DFT (r2SCAN) predicts that rhenium-doped R3m InGaZnO4 with a dopant concentration of 1.4×10²¹ cm⁻³ (11.1% of the indium sites) (crystal with Ga and Zn in separate layers, periodic array of neutral dopants, at the undoped r2SCAN lattice, no spin-orbit coupling) (remark: not checked against measurements) has a theoretical mean energy of the majority-spin Re d level in the gap (above the valence band edge) of 0.91 eV, a theoretical bottom of the majority-spin Re d level in the gap (above the valence band edge) of 0.75 eV, a theoretical top of the majority-spin Re d level in the gap (above the valence band edge) of 0.99 eV, a filling of the majority-spin Re d level in the gap of 100 % and a share on Re of the majority-spin Re d level in the gap of 66 %.
dielectric-dependent r²SCAN hybrid on r²SCAN geometries gives Mo substituting for Si at the C-core basal-plane 90° Shockley partial in SiC (P6_3mc) (4H polytype, Burgers vector 1/3⟨1-100⟩, line along ⟨11-20⟩, glide plane (0001), core structure: glide set, with the double-period reconstruction, one defect per 12.3 Å of line) (remark: the same calculation in r2SCAN missed its lab check in Si) a binding energy to the dislocation (positive if they attract, charge 0) of 1.49 eV.
r²SCAN+rVV10 predicts that the band of the C-H stretch of CH3 bonded to N (mixed with the symmetric C-H stretch of CH3 bonded to N; the lower in wavenumber of 2 such; one mode per cell) at the reacting site after the step Hf-O-H* + Zr(NMe2)4 → Hf-O-Zr(NMe2)3* + HNMe2 (earlier: HfCl4 binds at O-H and loses Cl as HCl, then H2O replaces the grafted group's Cl with OH, releasing HCl (three times)) on hydroxylated α-cristobalite SiO2(101) (single silanols, 4.9 OH/nm²) (1.6 nm² cell) (remark: the product may have lower forms) has a mean length of the stretching bonds of 1.102 Å and a Cartesian force constant between the bond's two atoms (along the bond) of 27.1 eV/Å².
hybrid DFT (HSE06) gives antisite Ga on the P sublattice (GaP) in GaP (charge -1, spin 1/2, about Cs symmetry, nucleus: P with 4 Ga at 2.35 to 2.41 Å, 3.78 Å from the atom with the most spin, mean of 2 alike) (remark: the isotropic part lacks core polarization) an isotropic ³¹P hyperfine coupling a of 64.7 MHz and an axial ³¹P hyperfine coupling b (A∥ = a + 2b) of 15.4 MHz.
DFT (r2SCAN) predicts that a Ga atom (bonded to 4 O; 2.99 Å from the defect) at interstitial H (charge +1; as a hydroxyl; nearest metals Ga at 2.3 Å, Ga at 2.4 Å, Ga at 2.7 Å, Ga at 2.9 Å and Ga at 3.0 Å) in a-GaZnO (Ga:Zn = 5:1) (remark: such values missed their lab check; a learned potential made the glass) has a quadrupole coupling C_Q of ⁷¹Ga of -11.3 MHz and a field-gradient asymmetry η of 0.58.
harmonic transition-state theory on RPBE//rev-vdW-DF2 gives the reaction Mo(C6H6)2* → Mo(cyclo[CCHCHCHCHCH])(C6H6)* + H* on Mo(110) precovered with 9.1 CO per nm² (1.75 nm² cell) (remark: the barrier may be too low, as DFT didn't follow the whole path; any barrier to entering the layer is left out; DFT didn't follow the whole path; may be too fast, as any rise to the separated fragments isn't counted) a log10 of the reaction probability per collision from the gas (300 °C, if the layer doesn't block it) of -17.5.
RPBE predicts that a Si dangling bond (backed by two Si and one Ge, a centre of the Pb family) near the interface of SiO2/Si0.75Ge0.25(001) interface with the Si0.75Ge0.25 strained to Si (0.9 Å into the Si0.75Ge0.25 from interface 1, total charge 0, reaction: Si-H + H2S → Si-SH + H2) (remark: one path at one site in one model; not checked against measurements) has an energy of the transition state relative to the neutral passivated site alone and H2S in the gas of 2.71 eV.
DFT (LDA) predicts that Hf0.5Zr0.5O2 + 3.12 at.% Ba (cation basis), orthorhombic Pbca, antipolar, with 1.56% of O sites empty to balance the dopant charge (clamped to the polar phase's (111) plane at +3% biaxial strain, in its own lowest orientation, one quasi-random Zr16Hf15BaO63 cell) (remark: not checked against measurements) has a theoretical band gap (counting any defect levels) of 3.71 eV.
LAK on r²SCAN geometries predicts that an O atom (bonded to 3 Ga; 3.17 Å from the defect) at an O vacancy (charge +2; the missing O was bonded to 2 Ga and 1 Zn; nearest metals Ga at 2.0 Å, Ga at 2.4 Å, Zn at 2.9 Å, Ga at 3.0 Å and Zn at 3.7 Å) in a-GaZnO (Ga:Zn = 2:1) (remark: such values missed their lab check; a learned potential made the glass; includes a lasting rearrangement of the glass) has a quadrupole coupling C_Q of ¹⁷O of 4.80 MHz.
transition-state theory on ωB97M-V//r²SCAN+rVV10 gives the etch step (*N)2(*NH)Si(NH2) + HF(g) + MeOH(g) → (*N)2(*NH)SiF + CH3OH(g) + NH3(g) (HF replacing NH2, with MeOH as the proton's relay) on β-Si3N4(0001) surface with 6.0 NH2 and 6.0 NH groups per nm² (1.50 nm² cell) (remark: r2SCAN+rVV10 missed its lab check on barriers; other bonds change too) a log10 of the rate constant of crossing the barrier in s⁻¹ (from the adsorbed state, 25 °C) of -5.6, a log10 of the rate constant of crossing the barrier in s⁻¹ (from the adsorbed state, 250 °C) of 2.5 and a log10 of the rate constant of crossing the barrier in s⁻¹ (from the adsorbed state, 600 °C) of 6.8.
RPBE on rescaled r²SCAN geometries predicts that an isolated [100] nanowire with a diameter of 1.15 nm, made of ZrAl3 (I4/mmm) (D023 structure, 24 atoms per repeat, as Al18Zr6) (remark: functionals differ widely on its moments) has a largest atomic magnetic moment of 0.08 μB, a lowest atomic magnetic moment (negative if opposed to the largest) of 0.00 μB and a net sum of the atomic magnetic moments (per 24-atom cell) of 0.26 μB.
DFT (r2SCAN) gives an O atom (bonded to 1 Ga and 3 Zn; 3.88 Å from the defect) at interstitial H (charge -1; as a hydroxyl; nearest metals Zn at 2.6 Å, Ga at 2.6 Å, Zn at 2.7 Å, Zn at 2.8 Å and Ga at 2.9 Å) in a-GaZnO (Ga:Zn = 1:1) (remark: not checked against measurements; a learned potential made the glass; metals trap two of the electrons; without the cell's charged background, about 0.2 eV higher per unit of positive charge; with the core hole its sign may differ) an initial-state O 1s binding-energy shift (relative to its element's mean in the defect-free film) of -0.09 eV and an initial-state O 1s binding-energy shift (relative to the same atom without the defect) of -0.11 eV.
DFT (r2SCAN) gives a near-interface oxygen vacancy in the a-Al2O3/ZnO(11-20) stack (5.3 Å into the amorphous Al2O3 from interface 1, total charge +2, reaction: H in the O vacancy + H on a nearby anion → the vacancy + H2) (remark: one path at one site in one model; the reactants have a lower arrangement; not checked against measurements) a forward barrier of 0.17 eV and a reaction energy (final less initial state) of -0.67 eV.
ωB97M-V//ωB97X-D3(BJ) gives the reactant complex of the gas-phase reaction Hf(CH3O)(MeCp)2(CH3) + Si(O)(OSiH3)2 → Hf(OSi(OSiH3)2(cyclo[C(CH3)CHCHCHCH]))(CH3O)(MeCp)(CH3) (singlet; second reactant: a molecular model of a silanone, which is an Si=O; surface modeled: silica) (remark: not checked against measurements) an enthalpy at 298 K relative to the separated reactants of -35.0 kJ/mol.
LC-ωPBE-D3(BJ)/SMD//B3LYP-D4 with no outer waters gives the aqueous conversion of [TeO(H2PO4)2(OH)3]⁻ (octahedral, singlet, ligand bound by 2 phosphoryl O, protonated at phosphoryl O ×4) to [Te(HPO4)(H2PO4)(OH)4]⁻ (octahedral, singlet, ligand bound by 2 phosphoryl O, protonated at phosphoryl O ×3) (balanced by liquid water; ligand, in any protonation state: phosphate) (remark: not checked against measurements) a standard Gibbs energy change at 25 °C of 3.8 kJ/mol.
hybrid DFT (HSE06) gives an Os substitutional on Mg (OsMg) in MgO (net spin 3 μB at charge +3 and 2 μB at charge +2) (remark: the carrier changes its orbital on the way; such barriers missed their lab check, and real ones can be far lower) a classical capture barrier from the configuration-coordinate curves (hole capture at charge +2) of 0.02 eV and a Marcus capture barrier (hole capture at charge +2) of 0.02 eV.